First-principles data

a-InGaZnO4 surface at a coverage of 6.9 OH/nm², band of the Si-H stretch of SiH2 bonded to N and O (the lower in wavenumber of 2 such; one mode per cell) at the reacting site before the step O-SiH2(NHtBu)* + H2O → O-SiH2(OH)* + tBuNH2 (earlier: SiH2(NHtBu)2 binds at O-H and loses NHtBu as tBuNH2), 1.2 nm² cell | rev-vdW-DF2 (remark: such values missed their lab check in r2SCAN+rVV10; one small patch, and a learned potential made the glass) | harm. freq.: 2105 cm⁻¹
the reaction SiHCl3* → SiCl3* + H* on Si-terminated C54-TiSi2(111) precovered with 4.4 CH3CH(CH3)O per nm², 1.36 nm² cell | r2SCAN+rVV10//rev-vdW-DF2 (remark: the same calculation in rev-vdW-DF2 missed its lab check on clean surfaces' barriers; the surface itself rearranges; the layer rearranges into a lower form than its reference; the layer has a lower arrangement that the search missed; the barrier may be too high, as the path starts above the reactants' lowest state; counts from the reactant's rearranged layer; the top may be too high, as its layer is in a higher form than the reactant's; the search may have missed a lower arrangement of the layer; the barrier may be too low, as DFT didn't follow the whole path) | reaction barrier measured from the adsorbed reactant: 1.79 eV
4H-CSi (space group P63mc), Cd replacing C (CdC), 4H polytype, hexagonal (h) C site, neutral, 2 unpaired electrons | r2SCAN meta-GGA | Cd off-centering distance d_off: 0.08 Å
Al2Au (space group Fm-3m), K replacing Au (KAu) | PBEsol on r2SCAN geometries (remark: not checked against measurements) | heat of solution of potassium (references: bulk K and bulk Au): 5.29 eV
substitutional In on an Si site near the amorphous SiO2/amorphous InGaZnO4 interface, 2.1 Å into the amorphous SiO2 from interface 2, at a site bonded to 4 O | TASK (remark: one site in one model; shallow levels aren't counted; includes a wider rearrangement of the stack) | preferred charge state for a Fermi level at the valence band top of amorphous InGaZnO4: 1 e | stable charge state at the CBM of amorphous InGaZnO4: -1 e
Ge(100)-(2×1):H with one H bonded to each Ge of every dimer, band of the rock of CH2 bonded to C and N (mixed with the rock of CH3 bonded to C; one mode per cell) at the reacting site after the step Ge-H* + Hf(NEtMe)4 → Ge-NEtMe* + HfH(NEtMe)3, 1.3 nm² cell | DFT (PBEsol) (remark: not checked against measurements; the product may have lower forms; rough, from few k-points) | absolute IR intensity A per cell (E ∥ surface, both directions summed): 2.2 km/mol
bare RuO2(110), ordered monolayer of the amine C8H19N (R-NH2 → RNH2*, R = octyl), 3.4 molecules per nm², 2 per cell | r2SCAN+rVV10 on rev-vdW-DF2 geometries (remark: not checked against measurements; r2SCAN+rVV10's magnetism here may be an artefact; without spin, though the layer may be magnetic) | ΔE_rxn per molecule (vs uncoated surface + gas, negative if favourable): -2.61 eV
GaSb, Ti replacing Ga (TiGa), net spin 1 μB at charge 0 and 2 μB at charge -1 | DD-r2SCAN (remark: such values missed their lab check) | reorganisation energy λ for q = 0, starting at the q = -1 equilibrium geometry: 0.05 eV | Huang-Rhys parameter for charge state 0, from the relaxed geometry of charge state -1: 3.5 | effective phonon energy ħΩ in charge state 0, along the 0/-1 configuration coordinate: 14 meV | reorganisation energy λ for q = -1, starting at the q = 0 equilibrium geometry: 0.05 eV | Huang-Rhys parameter for charge state -1, from the relaxed geometry of charge state 0: 3.4 | effective phonon energy ħΩ in charge state -1, along the 0/-1 configuration coordinate: 14 meV
fragmentation of the cyclic adsorbate C(CH2CH3)(SiI2)CHCHCHCH into ethyl-Cp and SiI2 adspecies on the cobalt/silicon-terminated (110) facet of CoSi2 | r2SCAN+rVV10//rev-vdW-DF2 (remark: the same calculation in rev-vdW-DF2 missed its lab check) | reaction barrier measured from the adsorbed reactant: 1.08 eV
dissociation of IrCl(CO)3* into IrCl(CO)2* and CO* on the Ir(111) surface precovered with CO at 5.8 nm⁻², 1.03 nm² cell | rev-vdW-DF2 (remark: the layer rearranges into a higher form than its reference, and a lower one may exist) | r(Ir···C) of the scissile bond in the transition structure: 2.66 Å | imaginary frequency of the transition state (magnitude, rigid slab): 101 cm⁻¹ | q_ads(TS), net Bader charge: -0.40 e | ZPE(TS) − ZPE(reactant state): -0.01 eV
GaP, pair made of the Ga vacancy and S replacing P (VGa–SP), charge 0, spin 1, about C3v symmetry, nucleus: Ga with 4 P at 2.36 to 2.38 Å, 2.36 Å from the atom with the most spin, mean of 6 alike | r2SCAN on HSE06 geometries (remark: rough, as it's sensitive to the k-mesh; the isotropic part lacks core polarization; in a test radical the isotropic part was over 25% off the all-electron value) | gallium-69 contact hyperfine constant: -9.53 MHz | b(⁶⁹Ga) (axial hf term, A∥ = a + 2b): 2.91 MHz
low quartz (O2Si), pair made of an interstitial Cu atom and Ge replacing Si (Cu_i–Ge_Si), charge 0, spin 1/2, about C1 symmetry, nucleus: O with 1 Si at 1.60 Å and 1 Ge at 1.77 Å, 3.44 Å from the atom with the most spin | r2SCAN on HSE06 geometries (remark: this charge is never the stable one; in a test radical the isotropic part was over 25% off the all-electron value) | isotropic hyperfine interaction with the oxygen-17 nucleus: -26.9 MHz | A_dip(¹⁷O) (A∥ = A_iso + 2A_dip): -6.59 MHz
clean amorphous Al2O3 surface, C atom (bonded to 2 H, C and S) of intact adsorbed EtSH, coverage 0.90 per nm² | r2SCAN on r2SCAN+rVV10 geometries (remark: one small patch, and a learned potential made the glass; at best metastable, as a reacted form is lower) | net Bader charge of the carbon atom in the ground state: -0.10 e | Bader atomic charge q(C) in the core-hole final state, hole charge counted: -1.09 e | Bader electrons gained by the adsorbate upon core-hole creation (overestimates the charge transfer): 0.13
the reactant complex of the gas-phase ligand exchange IrH(CO)4 + Zn(C2H5)2 → Ir(C2H5)(CO)4 + ZnH(C2H5), singlet | ωB97X-D3(BJ) | scissile Ir–H bond distance: 1.62 Å | Mayer bond order of the Ir–H bond broken in the reaction: 0.76 | scissile Zn–C bond distance: 1.97 Å | Mayer bond order of the Zn–C bond broken in the reaction: 0.99 | Ir–C distance (bond formed in the reaction): 3.96 Å | MBO(Ir–C) for the bond formed during the reaction: 0.00
Sn diffusion along the coincidence interface of Cu(111) with Ru(0001), matched at 13:12 surface cells, rotated by 16.1°, Ru strained by -2.7% and -2.7% | RPBE (remark: the same calculation in r2SCAN missed its lab check; an idealized interface) | diffusion activation energy along [-101], including any defect formation: 1.33 eV | diffusion activation energy along [1-21], including any defect formation: 1.33 eV | activation energy difference relative to bulk diffusion, along the easiest direction: -0.13 eV | minimum Qgb plus segregation energy, relative to lattice diffusion: -0.63 eV
fluorinated anatase TiO2(101), with 10.3 F per nm², reaction Ti(Me2amd)2* + 2 F* → Ti vacancy + TiF2(Me2amd)2(g) (Me2amd = N,N'-dimethylacetamidinate) at a top Ti atom (originally bonded to 4 O and 2 F), 1.16 nm² cell | rev-vdW-DF2//r2SCAN+rVV10 (remark: not checked against measurements; a state may be metastable) | ΔE_des of the etch product: 3.02 eV
monoclinic HfO2 (space group P21/c), Sn on Hf's site next to interstitial Cu, in its lowest form at each charge | HSE06 hybrid DFT (remark: not checked against measurements) | trap level Et − Ev (+1/+2): 2.46 eV | ∂(ε(+2/+1) − E_VBM)/∂P: 0 meV/GPa | ∂(E_CBM − ε(+2/+1))/∂P: 0 meV/GPa
isolated slab with 6 metal-atom layers built from bulk P42/nmc Hf0.5Zr0.5O2 in the (101) orientation, indexed on a 3.6 × 3.6 × 5.2 Å cell, Hf and Zr in alternate planes, bare, doped with 1 N for O and 1 F for O per 45 Å² cell, dopants in the middle layers | r2SCAN on r2SCAN+rVV10 geometries (remark: not checked against measurements; the doped film is only metastable) | solution energy of N taking up HF and NH3 and giving off H2O: 1.922 eV per N | absolute value of the change in the vacuum potential jump on dopant incorporation: 0.14 eV
SiH3CH3(ads) → SiH2CH3(ads) + H(ads) over O-precovered (13.4 per nm²) Ru/Si-terminated RuSi(110) of the CsCl type, 0.97 nm² cell | optB88-vdW//rev-vdW-DF2 (remark: the same calculation in rev-vdW-DF2 missed its lab check on clean surfaces' barriers; the surface itself rearranges; the layer rearranges into a lower form than its reference; it may split as it lands; the layer has a lower arrangement that the search missed; counts from the reactant's rearranged layer; the top may be too high, as its layer is in a higher form than the reactant's; may include a further rebuilding of the surface; the barrier may be too low, as DFT didn't follow the whole path) | reaction barrier measured from the adsorbed reactant: 1.40 eV
Ta (space group Im-3m), kink in the step along [1-11] on the (110) surface, unreconstructed, from the vicinal (11 7 -2) surface with kinks 7.6 Å apart and terraces 9.0 Å wide | DFT (PBEsol) (remark: not checked against measurements; not converged with the slab's thickness or the k-mesh; depends on the convention for the step's length, here its perpendicular projection) | kink formation energy of one of its two sorts of kink: 111 meV
GaN, pair made of Mg replacing Ga and As replacing N (MgGa–AsN), charge 0, spin 1/2, about C3v symmetry | DD-PBE0 on HSE06 geometries | total net spin on arsenic atoms: 0.51 electrons | total net spin on gallium atoms: 0.06 electrons | total net spin on magnesium atoms: 0.06 electrons | total net spin on nitrogen atoms: 0.38 electrons
CH at the Se site of a free-standing CdI2-type (1T) SnSe2 monolayer | HSE06 hybrid DFT (remark: not checked against measurements) | formation energy when neutral (from graphite, H2 gas and solid Se): 3.45 eV
hydroxylated hexagonal La2O3(0001), with 10.0 OH per nm², C atom (bonded to 2 O and C, and to O of the surface) of intact adsorbed acetic acid, coverage 0.83 per nm² | HSE06 ΔSCF on r2SCAN+rVV10 geometries (remark: not checked against measurements; one of several forms of this termination; the surface is metastable, as it has a lower form; at best metastable, as a reacted form is lower; a bond of the surface opens; a little less sure, as it converged slowly) | ΔEB(C 1s) relative to C coordinated by 2 O and one C in AcOH gas: -2.69 eV
HBr(ads) → Br(ads) + H(ads) on the Mo/Si-terminated (110) surface of the tetragonal phase of MoSi2 | rev-vdW-DF2 (remark: the saddle is mainly another motion than the bond's breaking) | r(Br···H) of the scissile bond in the transition structure: 1.49 Å | imaginary frequency of the transition state (magnitude, rigid slab): 389 cm⁻¹ | q_ads(TS), net Bader charge: -0.04 e | ZPE(TS) − ZPE(reactant state): -0.04 eV
bare WC(0001), ending in W, ordered monolayer of the carboxylic acid C9H18O2 (R-COOH → RCOO* + ½ H2, R = octyl) | r2SCAN+rVV10 on rev-vdW-DF2 geometries (remark: this kind of calculation missed its lab check; at one density or more, a carboxylate has bent over, and binds through its carbon too) | surface density that minimises the energy per adsorbed molecule (3.9, 4.55 and 5.47 compared): 5.47 molecules/nm²
non-crystalline In–Ga–Zn oxide with [In]:[Ga]:[Zn] = 2:1:2, O atom (bonded to 3 In and 1 Zn; 2.51 Å from the defect) at an O vacancy holding two H (charge 0; as two H on metals; the missing O was bonded to 3 In and 1 Zn; nearest metals In at 2.0 Å, Zn at 2.1 Å, In at 2.2 Å, In at 2.3 Å and Zn at 3.6 Å) | r2SCAN meta-GGA (remark: such values missed their lab check; a learned potential made the glass) | ¹⁷O quadrupole coupling constant (C_Q): 1.95 MHz | asymmetry parameter of the nuclear quadrupole interaction: 0.75
borosilicate glass with an atomic ratio B:Si = 4:15 (modeled as Si30B8O72), reaction B-O + HCl → B-Cl + H-O of one molecule with one B-O bond, at one 1.36 Å bond picked as typical, with the attacked B bonded to 3 O, and the leaving O to 1 B and 1 Si at an angle of 149° to the bond | r2SCAN+rVV10 (remark: the glass is a bond-switching model) | ZPE(pre-reaction complex) − ZPE(free molecule) − ZPE(empty glass): 0.06 eV
EtSH adsorbed on bare Si(111), with adatoms and rest atoms (2×2), coverage 0.65 per nm², reacted: split into C2H5S (on Si) and H (on Si), 1 S-H bond opened | ωB97M-V//r2SCAN+rVV10 (remark: the same calculation in r2SCAN+rVV10 missed its lab check; other products may be lower) | E_ads for reactive adsorption from the gas phase (negative if exothermic): -2.69 eV
amorphous Hf2Si2O5N2, reaction Si-N + H2 → Si-H + H-N of one molecule with one Si-N bond, at one 1.69 Å bond picked as typical, with the attacked Si bonded to 2 O and 2 N, and the leaving N to 3 Si at angles of 120° and 151° to the bond, at the transition state | r2SCAN+rVV10 (remark: a learned potential made the glass; other bonds change too; the attacked bond doesn't fully break) | imaginary normal-mode frequency with the remainder of the glass matrix immobilized: 1235 cm⁻¹ | distance of the departing nitrogen atom from the attacked silicon atom: 1.79 Å | Si(attacked)–H(attacking, from the molecule) distance: 1.67 Å | r(attacking H···transferred H): 1.15 Å | d(N_leaving–H_transferred): 1.21 Å
AsTa (space group I41md), free-standing (001) nanofilm (thickness 2.34 nm), 16 atomic layers, unlike faces with the top one Ta-terminated | RPBE on rescaled r2SCAN geometries (remark: a lower magnetic state may have been missed; the relaxation wasn't fully converged) | electronic density of states at the Fermi energy, N(EF): 0.326 states/(eV atom)
surface reaction CH2OH* → CHOH* + H* over η2-CuAl(001) (Al/Cu termination, b < c < a setting) | harmonic transition-state theory on r2SCAN+rVV10//rev-vdW-DF2 (remark: the same calculation in rev-vdW-DF2 missed its lab check on barriers) | log10 of the forward rate constant in s⁻¹ at 200 °C: -5.0 | log10 of the forward rate constant in s⁻¹ at 300 °C: -1.7 | log10 of the forward rate constant in s⁻¹ at 400 °C: 0.7 | log10 kb (s⁻¹ per site, unit coverages) at 300 °C: 6.1
CH3OH* → CH3O* + H* on acac-precovered Rh(111) (1.3 acac/nm²), 1.57 nm² cell, acac: acetylacetonate | RPBE//rev-vdW-DF2 (remark: the clean surface's cell may differ in width) | coverage-induced shift of the transition-state energy from its clean-surface value, both relative to the gas phase: 0.01 eV